Simulation summary

DD-PBE0 on HSE06 geometries gives a missing Si atom in hafnon (hafnium silicate) (charge -3, spin 1/2, about Cs symmetry, nucleus: Hf with 8 O at 1.97 to 2.42 Å, 2.13 Å from the atom with the most spin) (remark: this charge is never the stable one; the isotropic part lacks core polarization) a Hf-177 isotropic HFCC of 0.54 MHz and a ¹⁷⁷Hf dipolar HFC A_dip (A∥ = A_iso + 2A_dip) of 1.45 MHz.

PBEsol on HSE06 geometries predicts that Cu replacing Hf in monoclinic hafnium oxide (P2_1/c) (charge +1, spin 1, about C1 symmetry, nucleus: Hf with 7 O at 2.03 to 2.32 Å, 2.32 Å from the atom with the most spin) (remark: hardly checked against measurements for such a metal; a lower, rearranged state exists; the ground state is unsure; the isotropic part lacks core polarization) has a Hf-177 isotropic HFCC of -11.7 MHz and a ¹⁷⁷Hf dipolar HFC A_dip (A∥ = A_iso + 2A_dip) of 0.29 MHz.

r2SCAN on HSE06 geometries predicts that a native O interstitial in ordered Hf0.5Zr0.5O2 (Pc) (polar orthorhombic phase, Hf and Zr in alternate (001) planes, charge -1, spin 1/2, about C1 symmetry, nucleus: Hf with 8 O at 2.05 to 2.33 Å, 4.32 Å from the atom with the most spin) (remark: this charge is never the stable one; the isotropic part lacks core polarization) has a Hf-177 isotropic HFCC of 8.24 MHz and a ¹⁷⁷Hf dipolar HFC A_dip (A∥ = A_iso + 2A_dip) of 3.76 MHz.